A (11-20) slab of As2 Cd1 Sr1 Zn1 in P3m1 (8.6 Å film) was studied in HSE06@PBE, where its theoretical band gap equals 1.20 eV.
The (110) surface of L10 PtFe in P4/mmm (7.6 Å film) was studied in DFT-PBEsol, where its work function equals 5.07 eV.
Within DFT-PBEsol, a N_O center (site 2 of 8) in ordered Cd0.5Zn0.5O in P3m1 (4.17% N) (remark: doubtful: the moment doesn't fit the electron count, so bands are partly filled on this k-mesh) is found to have a total spin moment per cell of 0.879 Bohr magnetons and a largest local spin magnetic moment μ_spin of 0.260 Bohr magnetons.
Within DFT-PBEsol, a (11-20) slab of In2 N1 P1 in P3m1 (7.6 Å film) is found to have an ionization energy of 5.26 eV.